Relaxed structures from a DFT study of these cases:
- a 2-atom Pt cluster on bare C54-TiSi2(001)
- a single Pt adatom on bare C54-TiSi2(001)
- a 3-atom Pt cluster on bare C54-TiSi2(001)

They can include metastable forms and reference structures, such as a clean host or a free molecule. Learned potentials proposed many of the starting structures, and made any amorphous part.

A slab (PtSi64Ti32), relaxed in r2SCAN+rVV10 with the first 48 atoms held:
97
Lattice="12.5473 0 0 -1.763 12.492 0 0 0 25" pbc="T T F"
Si 4.962 0.254 2
Ti 2.242 0.781 2
Si 12.07 1.307 2
Si 9.447 1.816 2
Ti 6.727 2.342 2
Si 4.008 2.869 2
Si 1.384 3.377 2
Ti 11.212 3.904 2
Si 8.493 4.43 2
Si 5.869 4.938 2
Ti 3.15 5.465 2
Si 0.43 5.992 2
Si 10.354 6.5 2
Ti 7.634 7.027 2
Si 4.915 7.553 2
Si 2.292 8.062 2
Ti -0.428 8.588 2
Si 9.4 9.115 2
Si 6.776 9.623 2
Ti 4.057 10.15 2
Si 1.338 10.676 2
Si -1.286 11.184 2
Ti 8.542 11.711 2
Si 5.822 12.238 2
Ti 0 0 4.127
Si 9.828 0.527 4.127
Si 7.204 1.035 4.127
Ti 4.485 1.562 4.127
Si 1.765 2.088 4.127
Si 11.689 2.596 4.127
Ti 8.97 3.123 4.127
Si 6.25 3.65 4.127
Si 3.627 4.158 4.127
Ti 0.907 4.684 4.127
Si 10.735 5.211 4.127
Si 8.111 5.719 4.127
Ti 5.392 6.246 4.127
Si 2.673 6.773 4.127
Si 0.049 7.281 4.127
Ti 9.877 7.807 4.127
Si 7.158 8.334 4.127
Si 4.534 8.842 4.127
Ti 1.814 9.369 4.127
Si -0.905 9.896 4.127
Si 9.019 10.404 4.127
Ti 6.299 10.93 4.127
Si 3.58 11.457 4.127
Si 0.956 11.965 4.127
Ti 11.657 6.247 6.237
Ti 8.097 9.367 6.237
Ti 6.266 -0.001 6.286
Si 3.535 0.577 6.293
Si 0.899 1.054 6.263
Ti 10.759 1.562 6.345
Si 8.071 2.068 6.263
Si 5.435 2.546 6.292
Ti 2.704 3.124 6.286
Si -0.052 3.715 6.282
Si 9.872 4.211 6.26
Ti 7.18 4.695 6.325
Si 4.491 5.17 6.271
Si 1.845 5.672 6.27
Si 8.925 6.824 6.283
Si 6.301 7.309 6.258
Si 0.906 8.306 6.258
Si 10.828 8.791 6.284
Si 5.362 9.942 6.27
Si 2.716 10.445 6.271
Ti 0.027 10.92 6.325
Si 9.882 11.404 6.26
Si 7.259 11.899 6.282
Ti 3.603 7.807 6.369
Ti 8.758 0.788 8.374
Ti 0.21 2.333 8.372
Si 10.169 3.126 8.406
Si 7.691 3.191 8.388
Ti 4.956 3.797 8.384
Si 2.099 4.407 8.438
Ti 9.352 5.551 8.39
Si 6.666 6.198 8.384
Si 4.161 6.254 8.41
Ti 1.456 6.995 8.372
Ti 5.749 8.618 8.372
Si 0.54 9.417 8.384
Si 3.045 9.36 8.409
Ti 10.401 10.063 8.391
Si 5.108 11.208 8.438
Ti 2.249 11.817 8.384
Si -0.484 12.423 8.388
Si 9.584 12.489 8.406
Si -0.468 5.057 8.455
Si 11.294 7.417 8.463
Si 8.46 8.197 8.463
Si 7.674 10.554 8.457
Si 6.221 1.068 8.594
Si 2.747 2.053 8.594
Pt 4.485 1.562 9.983

A slab (PtSi64Ti32), relaxed in RPBE with the first 48 atoms held:
97
Lattice="12.5473 0 0 -1.763 12.492 0 0 0 25" pbc="T T F"
Si 4.962 0.254 2
Ti 2.242 0.781 2
Si 12.07 1.307 2
Si 9.447 1.816 2
Ti 6.727 2.342 2
Si 4.008 2.869 2
Si 1.384 3.377 2
Ti 11.212 3.904 2
Si 8.493 4.43 2
Si 5.869 4.938 2
Ti 3.15 5.465 2
Si 0.43 5.992 2
Si 10.354 6.5 2
Ti 7.634 7.027 2
Si 4.915 7.553 2
Si 2.292 8.062 2
Ti -0.428 8.588 2
Si 9.4 9.115 2
Si 6.776 9.623 2
Ti 4.057 10.15 2
Si 1.338 10.676 2
Si -1.286 11.184 2
Ti 8.542 11.711 2
Si 5.822 12.238 2
Ti 0 0 4.127
Si 9.828 0.527 4.127
Si 7.204 1.035 4.127
Ti 4.485 1.562 4.127
Si 1.765 2.088 4.127
Si 11.689 2.596 4.127
Ti 8.97 3.123 4.127
Si 6.25 3.65 4.127
Si 3.627 4.158 4.127
Ti 0.907 4.684 4.127
Si 10.735 5.211 4.127
Si 8.111 5.719 4.127
Ti 5.392 6.246 4.127
Si 2.673 6.773 4.127
Si 0.049 7.281 4.127
Ti 9.877 7.807 4.127
Si 7.158 8.334 4.127
Si 4.534 8.842 4.127
Ti 1.814 9.369 4.127
Si -0.905 9.896 4.127
Si 9.019 10.404 4.127
Ti 6.299 10.93 4.127
Si 3.58 11.457 4.127
Si 0.956 11.965 4.127
Ti 6.268 -0.001 6.322
Si 3.537 0.572 6.338
Si 0.912 1.044 6.31
Si 8.058 2.079 6.309
Si 5.433 2.55 6.339
Ti 2.702 3.123 6.322
Si -0.051 3.707 6.32
Si 9.881 4.201 6.299
Ti 7.18 4.694 6.336
Si 4.479 5.183 6.309
Si 1.843 5.681 6.314
Ti 11.659 6.249 6.279
Si 8.925 6.816 6.322
Si 6.311 7.298 6.303
Si 0.895 8.317 6.303
Si 10.828 8.798 6.322
Ti 8.095 9.366 6.279
Si 5.364 9.934 6.314
Si 2.728 10.432 6.309
Ti 0.027 10.921 6.336
Si 9.873 11.414 6.299
Si 7.257 11.908 6.32
Ti 10.759 1.562 6.367
Ti 3.603 7.807 6.382
Si 11.336 0.034 8.466
Ti 8.729 0.783 8.456
Ti 0.239 2.34 8.456
Si 10.18 3.089 8.466
Si 7.679 3.252 8.471
Ti 4.956 3.819 8.47
Si 2.128 4.404 8.507
Si -0.473 5.041 8.518
Ti 9.338 5.53 8.475
Si 6.653 6.131 8.457
Si 4.136 6.295 8.471
Ti 1.435 7.004 8.458
Si 11.246 7.442 8.517
Si 8.507 8.172 8.517
Ti 5.771 8.611 8.459
Si 3.07 9.319 8.471
Si 0.553 9.483 8.457
Ti 10.415 10.084 8.475
Si 7.679 10.574 8.518
Si 5.079 11.21 8.508
Ti 2.25 11.795 8.47
Si -0.473 12.363 8.471
Si 6.188 1.132 8.625
Si 2.781 1.99 8.624
Pt 4.484 1.563 10.125

A slab (PtSi64Ti32), relaxed in PBEsol with the first 48 atoms held:
97
Lattice="12.5473 0 0 -1.763 12.492 0 0 0 25" pbc="T T F"
Si 4.962 0.254 2
Ti 2.242 0.781 2
Si 12.07 1.307 2
Si 9.447 1.816 2
Ti 6.727 2.342 2
Si 4.008 2.869 2
Si 1.384 3.377 2
Ti 11.212 3.904 2
Si 8.493 4.43 2
Si 5.869 4.938 2
Ti 3.15 5.465 2
Si 0.43 5.992 2
Si 10.354 6.5 2
Ti 7.634 7.027 2
Si 4.915 7.553 2
Si 2.292 8.062 2
Ti -0.428 8.588 2
Si 9.4 9.115 2
Si 6.776 9.623 2
Ti 4.057 10.15 2
Si 1.338 10.676 2
Si -1.286 11.184 2
Ti 8.542 11.711 2
Si 5.822 12.238 2
Ti 0 0 4.127
Si 9.828 0.527 4.127
Si 7.204 1.035 4.127
Ti 4.485 1.562 4.127
Si 1.765 2.088 4.127
Si 11.689 2.596 4.127
Ti 8.97 3.123 4.127
Si 6.25 3.65 4.127
Si 3.627 4.158 4.127
Ti 0.907 4.684 4.127
Si 10.735 5.211 4.127
Si 8.111 5.719 4.127
Ti 5.392 6.246 4.127
Si 2.673 6.773 4.127
Si 0.049 7.281 4.127
Ti 9.877 7.807 4.127
Si 7.158 8.334 4.127
Si 4.534 8.842 4.127
Ti 1.814 9.369 4.127
Si -0.905 9.896 4.127
Si 9.019 10.404 4.127
Ti 6.299 10.93 4.127
Si 3.58 11.457 4.127
Si 0.956 11.965 4.127
Ti 11.662 6.246 6.24
Ti 8.093 9.368 6.24
Si 3.541 0.576 6.301
Si 0.894 1.05 6.26
Ti 10.758 1.561 6.333
Si 8.075 2.073 6.26
Si 5.429 2.547 6.301
Ti 2.704 3.127 6.27
Si -0.04 3.703 6.276
Si 9.868 4.208 6.252
Ti 7.183 4.697 6.306
Si 4.497 5.169 6.265
Si 1.839 5.681 6.269
Si 8.933 6.815 6.278
Si 6.294 7.305 6.257
Si 0.912 8.31 6.257
Si 10.822 8.8 6.277
Si 5.368 9.934 6.269
Si 2.709 10.446 6.264
Ti 0.023 10.918 6.305
Si 9.886 11.407 6.252
Si 7.247 11.912 6.276
Ti 4.504 12.488 6.27
Ti 3.603 7.807 6.353
Si 11.33 0.037 8.378
Ti 8.719 0.787 8.372
Ti 0.252 2.336 8.372
Si 10.187 3.086 8.379
Si 7.673 3.232 8.38
Ti 4.95 3.814 8.394
Si 2.133 4.405 8.423
Si -0.475 5.018 8.424
Ti 9.339 5.521 8.388
Si 6.659 6.155 8.375
Si 4.129 6.288 8.386
Ti 1.416 6.994 8.37
Si 11.225 7.458 8.423
Si 8.525 8.159 8.425
Ti 5.79 8.621 8.37
Si 3.077 9.326 8.386
Si 0.548 9.46 8.375
Ti 10.414 10.094 8.387
Si 7.68 10.598 8.424
Si 5.074 11.209 8.424
Ti 2.257 11.801 8.394
Si -0.465 12.383 8.38
Si 6.189 1.119 8.525
Si 2.781 2.002 8.524
Pt 4.485 1.563 9.966

A slab (Pt2Si64Ti32), relaxed in r2SCAN+rVV10 with the first 48 atoms held:
98
Lattice="12.5473 0 0 -1.763 12.492 0 0 0 25" pbc="T T F"
Si 4.962 0.254 2
Ti 2.242 0.781 2
Si 12.07 1.307 2
Si 9.447 1.816 2
Ti 6.727 2.342 2
Si 4.008 2.869 2
Si 1.384 3.377 2
Ti 11.212 3.904 2
Si 8.493 4.43 2
Si 5.869 4.938 2
Ti 3.15 5.465 2
Si 0.43 5.992 2
Si 10.354 6.5 2
Ti 7.634 7.027 2
Si 4.915 7.553 2
Si 2.292 8.062 2
Ti -0.428 8.588 2
Si 9.4 9.115 2
Si 6.776 9.623 2
Ti 4.057 10.15 2
Si 1.338 10.676 2
Si -1.286 11.184 2
Ti 8.542 11.711 2
Si 5.822 12.238 2
Ti 0 0 4.127
Si 9.828 0.527 4.127
Si 7.204 1.035 4.127
Ti 4.485 1.562 4.127
Si 1.765 2.088 4.127
Si 11.689 2.596 4.127
Ti 8.97 3.123 4.127
Si 6.25 3.65 4.127
Si 3.627 4.158 4.127
Ti 0.907 4.684 4.127
Si 10.735 5.211 4.127
Si 8.111 5.719 4.127
Ti 5.392 6.246 4.127
Si 2.673 6.773 4.127
Si 0.049 7.281 4.127
Ti 9.877 7.807 4.127
Si 7.158 8.334 4.127
Si 4.534 8.842 4.127
Ti 1.814 9.369 4.127
Si -0.905 9.896 4.127
Si 9.019 10.404 4.127
Ti 6.299 10.93 4.127
Si 3.58 11.457 4.127
Si 0.956 11.965 4.127
Si 5.427 2.59 6.233
Ti 2.723 3.114 6.241
Si 0.114 3.556 6.214
Si 9.89 4.208 6.25
Si 4.491 5.187 6.231
Si 6.295 7.279 6.246
Ti 0.019 10.946 6.234
Si 3.563 0.574 6.275
Si 0.969 0.983 6.275
Ti 10.75 1.576 6.298
Si 8.033 2.027 6.259
Ti 7.235 4.664 6.342
Si 8.935 6.844 6.311
Ti 3.555 7.821 6.321
Si 0.843 8.387 6.344
Si 10.807 8.864 6.262
Ti 8.073 9.376 6.267
Si 5.329 9.884 6.254
Si 2.707 10.464 6.269
Si 9.797 11.52 6.289
Si 7.234 11.912 6.265
Ti 4.51 12.473 6.279
Si 1.856 5.659 6.362
Ti -0.874 6.26 6.41
Si 11.553 4.133 8.184
Si 5.867 1.483 8.332
Ti 5.138 3.937 8.349
Si 6.641 6.143 8.339
Si 4.08 6.248 8.342
Si 11.615 0.377 8.433
Ti 8.376 0.556 8.361
Si 3.396 2.002 8.423
Ti 0.752 2.307 8.405
Si 7.984 3.121 8.429
Ti 9.324 5.454 8.419
Ti 1.545 7.09 8.424
Si 10.8 7.779 8.444
Ti 5.617 8.493 8.376
Si 2.962 9.372 8.419
Ti 10.196 10.201 8.377
Si 4.913 10.994 8.381
Ti 2.235 11.844 8.397
Si 2.416 4.322 8.538
Si 8.343 8.069 8.477
Si 0.394 9.736 8.472
Si -0.409 12.101 8.466
Si 7.386 10.322 8.565
Pt 10.254 2.354 8.98
Si -0.649 6.064 9.421
Pt 8.362 11.937 9.882

A slab (Pt2Si64Ti32), relaxed in RPBE with the first 48 atoms held:
98
Lattice="12.5473 0 0 -1.763 12.492 0 0 0 25" pbc="T T F"
Si 4.962 0.254 2
Ti 2.242 0.781 2
Si 12.07 1.307 2
Si 9.447 1.816 2
Ti 6.727 2.342 2
Si 4.008 2.869 2
Si 1.384 3.377 2
Ti 11.212 3.904 2
Si 8.493 4.43 2
Si 5.869 4.938 2
Ti 3.15 5.465 2
Si 0.43 5.992 2
Si 10.354 6.5 2
Ti 7.634 7.027 2
Si 4.915 7.553 2
Si 2.292 8.062 2
Ti -0.428 8.588 2
Si 9.4 9.115 2
Si 6.776 9.623 2
Ti 4.057 10.15 2
Si 1.338 10.676 2
Si -1.286 11.184 2
Ti 8.542 11.711 2
Si 5.822 12.238 2
Ti 0 0 4.127
Si 9.828 0.527 4.127
Si 7.204 1.035 4.127
Ti 4.485 1.562 4.127
Si 1.765 2.088 4.127
Si 11.689 2.596 4.127
Ti 8.97 3.123 4.127
Si 6.25 3.65 4.127
Si 3.627 4.158 4.127
Ti 0.907 4.684 4.127
Si 10.735 5.211 4.127
Si 8.111 5.719 4.127
Ti 5.392 6.246 4.127
Si 2.673 6.773 4.127
Si 0.049 7.281 4.127
Ti 9.877 7.807 4.127
Si 7.158 8.334 4.127
Si 4.534 8.842 4.127
Ti 1.814 9.369 4.127
Si -0.905 9.896 4.127
Si 9.019 10.404 4.127
Ti 6.299 10.93 4.127
Si 3.58 11.457 4.127
Si 0.956 11.965 4.127
Si 3.559 0.54 6.306
Si 0.969 1.006 6.296
Ti 10.749 1.569 6.313
Si 8.025 2.049 6.299
Si 5.441 2.557 6.3
Ti 2.728 3.109 6.271
Si 0.039 3.624 6.278
Si 4.481 5.183 6.287
Si 6.295 7.284 6.294
Si 10.787 8.896 6.281
Ti 8.066 9.38 6.292
Si 5.317 9.915 6.319
Si 2.715 10.448 6.304
Ti 0.016 10.956 6.261
Si 9.812 11.532 6.324
Si 7.231 11.935 6.315
Ti 4.51 12.477 6.279
Si 9.95 4.126 6.392
Ti 7.21 4.671 6.358
Si 1.851 5.67 6.359
Ti -0.878 6.271 6.448
Si 8.939 6.832 6.361
Ti 3.566 7.814 6.355
Si 0.849 8.397 6.392
Si 5.889 1.319 8.449
Si 3.355 1.902 8.437
Ti 5.102 3.889 8.443
Si 6.678 6.137 8.417
Si 4.067 6.262 8.44
Ti 10.19 10.248 8.45
Si -0.47 12.198 8.449
Ti 8.526 0.667 8.467
Ti 0.699 2.324 8.455
Si 7.954 3.218 8.465
Si 2.322 4.362 8.51
Si -0.484 4.535 8.486
Ti 9.434 5.492 8.521
Ti 1.429 7.029 8.515
Si 10.976 7.862 8.503
Si 8.42 8.108 8.524
Ti 5.611 8.511 8.466
Si 2.945 9.295 8.46
Si 0.363 9.777 8.539
Si 7.29 10.43 8.505
Si 4.86 11.166 8.5
Ti 2.23 11.795 8.495
Si 11.432 0.477 8.558
Pt 10.367 2.755 8.791
Si -0.746 6.311 9.952
Pt 8.496 11.639 10.075

A slab (Pt2Si64Ti32), relaxed in PBEsol with the first 48 atoms held:
98
Lattice="12.5473 0 0 -1.763 12.492 0 0 0 25" pbc="T T F"
Si 4.962 0.254 2
Ti 2.242 0.781 2
Si 12.07 1.307 2
Si 9.447 1.816 2
Ti 6.727 2.342 2
Si 4.008 2.869 2
Si 1.384 3.377 2
Ti 11.212 3.904 2
Si 8.493 4.43 2
Si 5.869 4.938 2
Ti 3.15 5.465 2
Si 0.43 5.992 2
Si 10.354 6.5 2
Ti 7.634 7.027 2
Si 4.915 7.553 2
Si 2.292 8.062 2
Ti -0.428 8.588 2
Si 9.4 9.115 2
Si 6.776 9.623 2
Ti 4.057 10.15 2
Si 1.338 10.676 2
Si -1.286 11.184 2
Ti 8.542 11.711 2
Si 5.822 12.238 2
Ti 0 0 4.127
Si 9.828 0.527 4.127
Si 7.204 1.035 4.127
Ti 4.485 1.562 4.127
Si 1.765 2.088 4.127
Si 11.689 2.596 4.127
Ti 8.97 3.123 4.127
Si 6.25 3.65 4.127
Si 3.627 4.158 4.127
Ti 0.907 4.684 4.127
Si 10.735 5.211 4.127
Si 8.111 5.719 4.127
Ti 5.392 6.246 4.127
Si 2.673 6.773 4.127
Si 0.049 7.281 4.127
Ti 9.877 7.807 4.127
Si 7.158 8.334 4.127
Si 4.534 8.842 4.127
Ti 1.814 9.369 4.127
Si -0.905 9.896 4.127
Si 9.019 10.404 4.127
Ti 6.299 10.93 4.127
Si 3.58 11.457 4.127
Si 0.956 11.965 4.127
Si 3.592 0.509 6.247
Si 5.418 2.585 6.237
Si 0.14 3.577 6.197
Si 9.853 4.209 6.249
Si 4.486 5.197 6.234
Si 10.796 8.875 6.249
Ti 0.027 10.938 6.229
Si 0.968 0.969 6.269
Ti 10.758 1.58 6.305
Si 8.034 2.033 6.257
Ti 2.728 3.115 6.288
Ti 7.215 4.655 6.336
Si 1.824 5.723 6.308
Si 8.94 6.833 6.299
Si 6.302 7.262 6.252
Ti 3.574 7.813 6.296
Si 0.85 8.38 6.311
Ti 8.082 9.372 6.259
Si 5.358 9.866 6.251
Si 2.72 10.429 6.253
Si 9.811 11.515 6.278
Si 7.234 11.91 6.274
Ti 4.521 12.463 6.279
Ti 11.662 6.26 6.401
Si 11.534 4.116 8.145
Si 5.872 1.473 8.337
Si 3.364 1.749 8.322
Ti 4.982 3.899 8.344
Si 6.619 6.068 8.343
Si 4.039 6.286 8.331
Si 11.646 0.378 8.421
Ti 8.372 0.582 8.362
Ti 0.748 2.33 8.373
Si 8.009 3.179 8.415
Si 2.142 4.532 8.43
Ti 9.363 5.5 8.419
Ti 1.484 7.126 8.421
Si 10.902 7.806 8.424
Si 8.39 8.062 8.446
Ti 5.674 8.482 8.375
Si 3.041 9.283 8.367
Si 0.401 9.721 8.433
Ti 10.21 10.213 8.37
Si 4.934 10.989 8.366
Ti 2.287 11.747 8.398
Si -0.341 12.145 8.433
Si 7.412 10.354 8.518
Pt 10.26 2.34 8.97
Si -0.625 6.031 9.404
Pt 8.365 11.964 9.861

A slab (Pt3Si64Ti32), relaxed in r2SCAN+rVV10 with the first 48 atoms held:
99
Lattice="12.5473 0 0 -1.763 12.492 0 0 0 25" pbc="T T F"
Si 4.962 0.254 2
Ti 2.242 0.781 2
Si 12.07 1.307 2
Si 9.447 1.816 2
Ti 6.727 2.342 2
Si 4.008 2.869 2
Si 1.384 3.377 2
Ti 11.212 3.904 2
Si 8.493 4.43 2
Si 5.869 4.938 2
Ti 3.15 5.465 2
Si 0.43 5.992 2
Si 10.354 6.5 2
Ti 7.634 7.027 2
Si 4.915 7.553 2
Si 2.292 8.062 2
Ti -0.428 8.588 2
Si 9.4 9.115 2
Si 6.776 9.623 2
Ti 4.057 10.15 2
Si 1.338 10.676 2
Si -1.286 11.184 2
Ti 8.542 11.711 2
Si 5.822 12.238 2
Ti 0 0 4.127
Si 9.828 0.527 4.127
Si 7.204 1.035 4.127
Ti 4.485 1.562 4.127
Si 1.765 2.088 4.127
Si 11.689 2.596 4.127
Ti 8.97 3.123 4.127
Si 6.25 3.65 4.127
Si 3.627 4.158 4.127
Ti 0.907 4.684 4.127
Si 10.735 5.211 4.127
Si 8.111 5.719 4.127
Ti 5.392 6.246 4.127
Si 2.673 6.773 4.127
Si 0.049 7.281 4.127
Ti 9.877 7.807 4.127
Si 7.158 8.334 4.127
Si 4.534 8.842 4.127
Ti 1.814 9.369 4.127
Si -0.905 9.896 4.127
Si 9.019 10.404 4.127
Ti 6.299 10.93 4.127
Si 3.58 11.457 4.127
Si 0.956 11.965 4.127
Si 3.31 0.738 6.175
Ti 7.172 4.673 6.226
Si 10.757 8.908 6.192
Si 2.861 10.391 6.232
Ti 0.069 10.913 6.212
Si 9.969 11.313 6.195
Si 7.161 12.014 6.202
Si 8.014 2.157 6.258
Si 5.379 2.53 6.308
Ti 2.632 3.168 6.316
Si -0.042 3.697 6.254
Si 9.892 4.156 6.264
Si 4.46 5.207 6.26
Si 1.824 5.742 6.3
Si 8.89 6.742 6.257
Si 6.374 7.243 6.309
Si 5.426 9.846 6.33
Ti 4.568 12.46 6.272
Si 0.82 0.987 6.359
Ti 10.738 1.53 6.353
Ti 11.647 6.316 6.364
Si 0.855 8.379 6.362
Ti 8.104 9.393 6.367
Ti 3.591 7.872 6.472
Pt 2.098 11.956 8.034
Si 9.545 7.935 8.183
Si 8.855 11.947 8.173
Ti 8.387 0.838 8.304
Si 10.201 2.974 8.337
Si -0.498 11.982 8.346
Si 5.658 1.212 8.43
Ti 0.449 2.42 8.389
Si 7.614 3.413 8.42
Ti 4.946 3.837 8.387
Si 2.261 4.525 8.423
Si -0.413 4.823 8.417
Ti 9.392 5.394 8.419
Si 4.229 6.27 8.438
Ti -0.685 9.257 8.392
Si 6.758 10.789 8.38
Si 6.791 5.795 8.483
Ti 1.363 6.991 8.482
Ti 6.06 8.398 8.514
Si 1.851 9.541 8.484
Ti 4.265 10.589 8.48
Si 3.243 1.954 8.626
Si 11.413 6.875 9.277
Si 3.625 8.285 9.399
Si 8.558 9.584 9.508
Pt 10.365 11.153 9.758
Pt 1.662 0.953 9.997

A slab (Pt3Si64Ti32), relaxed in RPBE with the first 48 atoms held:
99
Lattice="12.5473 0 0 -1.763 12.492 0 0 0 25" pbc="T T F"
Si 4.962 0.254 2
Ti 2.242 0.781 2
Si 12.07 1.307 2
Si 9.447 1.816 2
Ti 6.727 2.342 2
Si 4.008 2.869 2
Si 1.384 3.377 2
Ti 11.212 3.904 2
Si 8.493 4.43 2
Si 5.869 4.938 2
Ti 3.15 5.465 2
Si 0.43 5.992 2
Si 10.354 6.5 2
Ti 7.634 7.027 2
Si 4.915 7.553 2
Si 2.292 8.062 2
Ti -0.428 8.588 2
Si 9.4 9.115 2
Si 6.776 9.623 2
Ti 4.057 10.15 2
Si 1.338 10.676 2
Si -1.286 11.184 2
Ti 8.542 11.711 2
Si 5.822 12.238 2
Ti 0 0 4.127
Si 9.828 0.527 4.127
Si 7.204 1.035 4.127
Ti 4.485 1.562 4.127
Si 1.765 2.088 4.127
Si 11.689 2.596 4.127
Ti 8.97 3.123 4.127
Si 6.25 3.65 4.127
Si 3.627 4.158 4.127
Ti 0.907 4.684 4.127
Si 10.735 5.211 4.127
Si 8.111 5.719 4.127
Ti 5.392 6.246 4.127
Si 2.673 6.773 4.127
Si 0.049 7.281 4.127
Ti 9.877 7.807 4.127
Si 7.158 8.334 4.127
Si 4.534 8.842 4.127
Ti 1.814 9.369 4.127
Si -0.905 9.896 4.127
Si 9.019 10.404 4.127
Ti 6.299 10.93 4.127
Si 3.58 11.457 4.127
Si 0.956 11.965 4.127
Si 3.335 0.718 6.201
Si 10.758 8.905 6.224
Ti 0.059 10.922 6.244
Si 9.948 11.333 6.247
Si 7.172 12.005 6.245
Si 8.007 2.152 6.291
Si -0.044 3.694 6.291
Si 9.895 4.152 6.305
Ti 7.17 4.673 6.262
Si 4.457 5.209 6.3
Si 1.824 5.738 6.343
Si 8.895 6.74 6.293
Si 6.365 7.244 6.337
Si 2.855 10.394 6.271
Ti 4.554 12.469 6.297
Si 0.833 1.002 6.393
Ti 10.741 1.534 6.375
Si 5.38 2.529 6.35
Ti 2.634 3.157 6.352
Ti 11.648 6.319 6.398
Si 0.862 8.383 6.408
Ti 8.105 9.392 6.391
Si 5.424 9.852 6.374
Ti 3.595 7.87 6.514
Pt 2.09 11.955 8.117
Si 9.517 7.947 8.263
Si 8.916 12.046 8.283
Ti 8.387 0.839 8.382
Si 10.201 2.96 8.405
Si -0.491 12.031 8.414
Si 5.668 1.21 8.509
Ti 0.424 2.402 8.468
Si 7.603 3.404 8.488
Ti 4.938 3.827 8.466
Si 2.241 4.497 8.502
Si -0.42 4.831 8.48
Ti 9.38 5.395 8.489
Si 4.217 6.272 8.509
Ti -0.697 9.279 8.453
Si 6.818 10.794 8.461
Si 6.776 5.776 8.56
Ti 1.364 6.992 8.559
Ti 6.117 8.391 8.58
Si 1.876 9.532 8.584
Ti 4.304 10.62 8.565
Si 3.208 1.948 8.717
Si 11.404 6.888 9.386
Si 3.67 8.298 9.522
Si 8.597 9.602 9.666
Pt 10.385 11.216 9.916
Pt 1.619 0.97 10.165

A slab (Pt3Si64Ti32), relaxed in PBEsol with the first 48 atoms held:
99
Lattice="12.5473 0 0 -1.763 12.492 0 0 0 25" pbc="T T F"
Si 4.962 0.254 2
Ti 2.242 0.781 2
Si 12.07 1.307 2
Si 9.447 1.816 2
Ti 6.727 2.342 2
Si 4.008 2.869 2
Si 1.384 3.377 2
Ti 11.212 3.904 2
Si 8.493 4.43 2
Si 5.869 4.938 2
Ti 3.15 5.465 2
Si 0.43 5.992 2
Si 10.354 6.5 2
Ti 7.634 7.027 2
Si 4.915 7.553 2
Si 2.292 8.062 2
Ti -0.428 8.588 2
Si 9.4 9.115 2
Si 6.776 9.623 2
Ti 4.057 10.15 2
Si 1.338 10.676 2
Si -1.286 11.184 2
Ti 8.542 11.711 2
Si 5.822 12.238 2
Ti 0 0 4.127
Si 9.828 0.527 4.127
Si 7.204 1.035 4.127
Ti 4.485 1.562 4.127
Si 1.765 2.088 4.127
Si 11.689 2.596 4.127
Ti 8.97 3.123 4.127
Si 6.25 3.65 4.127
Si 3.627 4.158 4.127
Ti 0.907 4.684 4.127
Si 10.735 5.211 4.127
Si 8.111 5.719 4.127
Ti 5.392 6.246 4.127
Si 2.673 6.773 4.127
Si 0.049 7.281 4.127
Ti 9.877 7.807 4.127
Si 7.158 8.334 4.127
Si 4.534 8.842 4.127
Ti 1.814 9.369 4.127
Si -0.905 9.896 4.127
Si 9.019 10.404 4.127
Ti 6.299 10.93 4.127
Si 3.58 11.457 4.127
Si 0.956 11.965 4.127
Si 3.332 0.738 6.167
Si 8.025 2.15 6.247
Si -0.03 3.688 6.247
Ti 7.17 4.673 6.223
Si 10.751 8.88 6.18
Si 2.849 10.397 6.23
Ti 0.07 10.914 6.206
Si 9.969 11.32 6.211
Si 7.165 12.01 6.2
Si 0.822 0.999 6.343
Ti 10.745 1.524 6.34
Si 5.37 2.541 6.297
Ti 2.635 3.168 6.308
Si 9.888 4.152 6.255
Si 4.469 5.206 6.252
Si 1.816 5.744 6.298
Si 8.899 6.734 6.252
Si 6.357 7.253 6.301
Si 5.422 9.851 6.322
Ti 4.562 12.465 6.273
Ti 11.647 6.311 6.354
Si 0.848 8.382 6.36
Ti 8.106 9.392 6.369
Ti 3.586 7.875 6.459
Pt 2.101 11.973 8.042
Si 9.466 7.919 8.212
Si 8.875 12.036 8.197
Ti 8.382 0.838 8.298
Si 10.21 2.954 8.324
Si -0.483 11.985 8.327
Si 5.67 1.236 8.418
Ti 0.444 2.408 8.384
Si 7.613 3.389 8.385
Ti 4.954 3.85 8.377
Si 2.244 4.508 8.422
Si -0.414 4.819 8.408
Ti 9.392 5.378 8.405
Si 6.809 5.866 8.422
Si 4.223 6.279 8.425
Ti -0.744 9.273 8.364
Si 6.764 10.805 8.369
Ti 1.361 7.002 8.466
Ti 6.049 8.422 8.498
Si 1.797 9.569 8.495
Ti 4.257 10.596 8.456
Si 3.232 1.971 8.605
Si 11.405 6.888 9.214
Si 3.61 8.307 9.351
Si 8.564 9.627 9.514
Pt 10.377 11.184 9.752
Pt 1.654 0.959 9.987
